Calculated properties

1. α-aluminum oxide, complex formed by Al-site Ca and Al-site Hf (Ca_{Al}–Hf_{Al}), charge +1, spin 1/2, about C1 symmetry, nucleus: Al with 6 O at 1.84 to 1.97 Å, 1.87 Å from the atom with the most spin: r2SCAN on HSE06 geometries (remark: the isotropic part lacks core polarization) a_iso(²⁷Al) -11.1 MHz, b(²⁷Al) = (A∥ − A_iso)/2 0.65 MHz
2. wurtzite aluminum nitride (P63mc), complex formed by N-site C and Al-site Si (C_{N}–Si_{Al}), charge +1, spin 1/2, about Cs symmetry, nucleus: Al with 3 N at 1.86 to 1.87 Å and 1 C at 2.11 Å, 2.11 Å from the atom with the most spin: r2SCAN on HSE06 geometries (remark: the isotropic part lacks core polarization) a_iso(²⁷Al) 18.8 MHz, b(²⁷Al) = (A∥ − A_iso)/2 14.7 MHz
3. β-Si3N4 (P63/m), Al on Si's site next to Hf on Si's site, charge 0, spin 1/2, about Cs symmetry, nucleus: Al with 4 N at 1.79 to 1.86 Å, part of the defect, 1.86 Å from the atom with the most spin: DD-PBE0 on HSE06 geometries (remark: the isotropic part lacks core polarization) a_iso(²⁷Al) -20.4 MHz, b(²⁷Al) = (A∥ − A_iso)/2 0.62 MHz